Calculated properties

monoclinic arsenic oxychloride [P21/c] was studied in r²SCAN+rVV10, where its volume equals 21.6 Å³/atom. Within r2SCAN, VFe4Pd15 [P4/mmm] is found to have a mean Bader basin volume (V) of 10.1 Å³, a mean Bader basin volume (Fe) of 10.8 Å³ and a mean Bader basin volume (Pd) of 15.7 Å³. Within r2SCAN, Pd3In2As [Cmcm] is found to have a resistivity times mean free path along worst axis of 16.2 ×10⁻¹⁶ Ω m². tetragonal germanium phosphide [I4mm] was studied in r2SCAN, where its reflectance (450 nm) equals 58 %, its reflectance (550 nm) equals 48 %, its reflectance (633 nm) equals 51 % and its reflectance (650 nm) equals 52 %. Within r²SCAN+U, tetragonal WCs2OF5 [I4mm] is found to have a volume of 21.4 Å³/atom. Within r2SCAN, orthorhombic Sn3Ga3Y2 [Pmmm] is found to have a reflectance (450 nm) of 70 %, a reflectance (550 nm) of 71 %, a reflectance (633 nm) of 72 % and a reflectance (650 nm) of 72 %. Within r2SCAN, tetragonal Au9AgPt2 [P4/mmm] is found to have a unscreened plasma energy of free electrons of 6.50 eV, a least unscreened plasma energy over polarisations of 6.43 eV, a lowest plasmon of 23.45 eV, a plasmonic quality −ε1/ε2 at 633 nm of 0.56, a sunlight absorbed by an opaque piece of 30 % and a daylight through a 10 nm film of 30 %. rhombohedral TaY6O12 [R-3] was studied in r²SCAN shifted to the HSE06 gap, where its refractive index at long wavelengths equals 2.18, its electronic permittivity equals 4.77, its refractive index at 589 nm equals 2.72, its birefringence at long wavelengths equals 0.454, its birefringence at 589 nm equals 1.890 and its onset of direct absorption at 1 per μm equals 1.73 eV. hexagonal Al3Hf4C6 [P63/mmc] was studied in r2SCAN (remark: metallic, and in good metals electrons carry most of the heat), where its bulk over shear modulus equals 1.22, its longitudinal sound speed equals 7.01 km/s, its transverse sound speed equals 4.39 km/s, its mean sound speed equals 4.83 km/s, its Debye temperature equals 629 K and its minimum lattice thermal conductivity equals 1.7 W/(m K). monoclinic SnY6Te2Se3 [C2/m] was studied in r²SCAN+rVV10, where its band centre from the Fermi level (filled shells, Te 5s) equals -12.68 eV, its electrons per atom (filled shells, Te 5p) equals 4.5, its band centre from the Fermi level (filled shells, Te 5p) equals -4.27 eV, its electrons per atom (filled shells, Se 4p) equals 4.6 and its band centre from the Fermi level (filled shells, Se 4p) equals -5.19 eV. Within r²SCAN+U, triclinic K2CoCr4O14·2H2O [P-1] is found to have a site moments (Co) of 2.60 μB. orthorhombic Cu2SrGeSe4 [Pmn21] was studied in HSE06, where its theoretical least direct gap equals 1.73 eV and its theoretical band gap with spin-orbit coupling equals 1.69 eV. Within r²SCAN+rVV10 shifted to the HSE06 gap, C24H20N6O2 [P-1] is found to have an onset of direct absorption at 1 per μm of 2.78 eV, a theoretical onset above band gap of 0.04 eV, an onset of direct absorption at 10 per μm of 4.41 eV, a direct absorption at 589 nm of 0.00 per μm and an efficiency of an ideal solar cell 0.5 μm thick by direct absorption of 3.4 %. orthorhombic PtRhTa [Imm2] was studied in r2SCAN, where its elastic constant (C44) equals 155 GPa, its elastic constant (C55) equals 63.6 GPa and its elastic constant (C66) equals 144 GPa. monoclinic Ir2La5 [C2/c] was studied in r2SCAN, where its mean Bader basin volume (La) equals 29.0 Å³ and its mean Bader basin volume (Ir) equals 34.8 Å³. Within r2SCAN, tetragonal Pd2BaGeSb [P4/nmm] is found to have an interband ε2 (0.5 eV) of 65, an interband ε2 (0.75 eV) of 38, an interband ε2 (1 eV) of 26, an interband ε2 (1.25 eV) of 20, an interband ε2 (1.5 eV) of 14 and an interband ε2 (2 eV) of 7.9.